When SrYAgS3 [P21/m] is calculated with r2SCAN, the bulk over shear modulus is 1.84, the longitudinal sound speed is 4.63 km/s, the transverse sound speed is 2.60 km/s, the mean sound speed is 2.89 km/s, the Debye temperature is 300 K and the minimum lattice thermal conductivity is 0.66 W/(m K).
We ran r2SCAN on Y2TaPt4Si3 [P-4m2, #115] (remark: metallic, and in good metals electrons carry most of the heat) and found that its bulk over shear modulus is 3.67, its longitudinal sound speed is 4.53 km/s, its transverse sound speed is 2.03 km/s, its mean sound speed is 2.29 km/s, its Debye temperature is 260 K and its minimum lattice thermal conductivity is 0.70 W/(m K).
When HfTiFe [Imma, #74] is calculated with r2SCAN (remark: metallic, and in good metals electrons carry most of the heat), the bulk over shear modulus is 2.19, the longitudinal sound speed is 4.55 km/s, the transverse sound speed is 2.42 km/s, the mean sound speed is 2.71 km/s, the Debye temperature is 317 K and the minimum lattice thermal conductivity is 0.81 W/(m K).
When V3AuN [Pm-3m] is calculated with r2SCAN (remark: metallic, and in good metals electrons carry most of the heat), the bulk over shear modulus is 1.59, the longitudinal sound speed is 6.09 km/s, the transverse sound speed is 3.56 km/s, the mean sound speed is 3.95 km/s, the Debye temperature is 503 K and the minimum lattice thermal conductivity is 1.3 W/(m K).
When Ca2Pt4ZnAl3 [P-4m2] is calculated with r2SCAN (remark: metallic, and in good metals electrons carry most of the heat), the bulk over shear modulus is 3.54, the longitudinal sound speed is 4.22 km/s, the transverse sound speed is 1.91 km/s, the mean sound speed is 2.15 km/s, the Debye temperature is 243 K and the minimum lattice thermal conductivity is 0.64 W/(m K).
We ran r2SCAN on NbW5Mo4 [P4/mmm, #123] (remark: metallic, and in good metals electrons carry most of the heat) and found that its bulk over shear modulus is 2.15, its longitudinal sound speed is 5.65 km/s, its transverse sound speed is 3.03 km/s, its mean sound speed is 3.38 km/s, its Debye temperature is 399 K and its minimum lattice thermal conductivity is 1.0 W/(m K).
We ran r2SCAN on Zr2NbAl [Cmcm, #63] (remark: metallic, and in good metals electrons carry most of the heat) and found that its bulk over shear modulus is 2.83, its longitudinal sound speed is 5.23 km/s, its transverse sound speed is 2.56 km/s, its mean sound speed is 2.88 km/s, its Debye temperature is 317 K and its minimum lattice thermal conductivity is 0.79 W/(m K).
When Ti5O [C2/c, #15] is calculated with r2SCAN (remark: metallic, and in good metals electrons carry most of the heat), the bulk over shear modulus is 4.18, the longitudinal sound speed is 6.33 km/s, the transverse sound speed is 2.70 km/s, the mean sound speed is 3.05 km/s, the Debye temperature is 369 K and the minimum lattice thermal conductivity is 1.1 W/(m K).
When YNi2SbO6 [R3, #146] is calculated with r2SCAN+U, the bulk over shear modulus is 2.21, the longitudinal sound speed is 6.69 km/s, the transverse sound speed is 3.55 km/s, the mean sound speed is 3.97 km/s, the Debye temperature is 523 K and the minimum lattice thermal conductivity is 1.5 W/(m K).
When Sn4As2P [I-42m] is calculated with r2SCAN+rVV10 (remark: metallic, and in good metals electrons carry most of the heat), the bulk over shear modulus is 6.61, the longitudinal sound speed is 2.94 km/s, the transverse sound speed is 1.04 km/s, the mean sound speed is 1.19 km/s, the Debye temperature is 117 K and the minimum lattice thermal conductivity is 0.31 W/(m K).
When K3PtH5 [P4/mbm, #127] is calculated with r2SCAN, the bulk over shear modulus is 1.85, the longitudinal sound speed is 3.16 km/s, the transverse sound speed is 1.77 km/s, the mean sound speed is 1.97 km/s, the Debye temperature is 227 K and the minimum lattice thermal conductivity is 0.56 W/(m K).
When LaRh5Si2 [Immm, #71] is calculated with r2SCAN (remark: metallic, and in good metals electrons carry most of the heat), the bulk over shear modulus is 2.68, the longitudinal sound speed is 5.41 km/s, the transverse sound speed is 2.70 km/s, the mean sound speed is 3.03 km/s, the Debye temperature is 357 K and the minimum lattice thermal conductivity is 0.94 W/(m K).
When PdSeO3 [C2/m, #12] is calculated with r2SCAN+rVV10, the bulk over shear modulus is 2.01, the longitudinal sound speed is 3.41 km/s, the transverse sound speed is 1.86 km/s, the mean sound speed is 2.08 km/s, the Debye temperature is 254 K and the minimum lattice thermal conductivity is 0.67 W/(m K).
We ran r2SCAN on Li5AlO4 [Pbca, #61] and found that its bulk over shear modulus is 1.49, its longitudinal sound speed is 8.57 km/s, its transverse sound speed is 5.10 km/s, its mean sound speed is 5.64 km/s, its Debye temperature is 804 K and its minimum lattice thermal conductivity is 2.4 W/(m K).
We ran r2SCAN on V3Ni4Ga2 [P-3m1] (remark: metallic, and in good metals electrons carry most of the heat) and found that its bulk over shear modulus is 3.60, its longitudinal sound speed is 5.78 km/s, its transverse sound speed is 2.60 km/s, its mean sound speed is 2.94 km/s, its Debye temperature is 381 K and its minimum lattice thermal conductivity is 1.2 W/(m K).
We ran r2SCAN on TaCo4Al3 [I4/mmm, #139] (remark: metallic, and in good metals electrons carry most of the heat) and found that its bulk over shear modulus is 1.66, its longitudinal sound speed is 6.48 km/s, its transverse sound speed is 3.75 km/s, its mean sound speed is 4.16 km/s, its Debye temperature is 538 K and its minimum lattice thermal conductivity is 1.5 W/(m K).